Computed values

BaCaAs2O7 (space group P-1) by r²SCAN shifted to the HSE06 gap -> direct absorption onset at α = 1 μm⁻¹ 6.16 eV, calculated energy difference ΔE (absorption onset minus band gap) 0.39 eV, direct absorption onset at α = 10 μm⁻¹ 6.67 eV, direct-transition absorption coefficient α(589 nm) 0.00 per μm, ideal PCE at 0.5 μm absorber thickness (direct transitions only) 0.0 %
CsMnZr6I14 (space group Cmce) by r²SCAN+rVV10 -> m_h* (∥ c) 10 m₀, effective hole mass parallel to b 15 m₀, effective hole mass parallel to a 26 m₀